Compound	Space group	System	Theory	Calculated VBM–CBM gap [eV]	observed
gallium telluride	Cm	-	HISS+SOC	0.77	GaTe (layered, C2/m): band gap = 1.66 eV (300 K)
Sn3Se4TeS	Cm	lattice parameters set to Pt3Se4TeS values	N12-SX	0.00	-
Ca2AuZn3	R-3m	-	r2SCAN+SOC	0.00	-
cadmium diphosphide	I4122	-	r2SCANh	1.47	CdP2 (phase not stated): band gap = 1.93 eV (approximate)
TiVGe	Ima2	-	rev-vdW-DF2	0.00	-
ordered Rb0.5K0.5H	R3m	-	HSE06	4.23	-
LuCoH6	R-3m	-	HSE06	2.16	-
In7P2Sb5	R3m	-	HISS+SOC	0.00	-